Simulation summary

r²SCAN gives Pd solute at the Σ7(21-30)[0001] STGB in hcp Ru (most stable site, solute coverage of 1 atom per 0.61 nm²) a shortest Pd-Ru distance from the solute of 2.67 Å, a Bader charge of the Pd solute of -0.21 e and a Voronoi volume of the Pd solute of 17.1 Å³.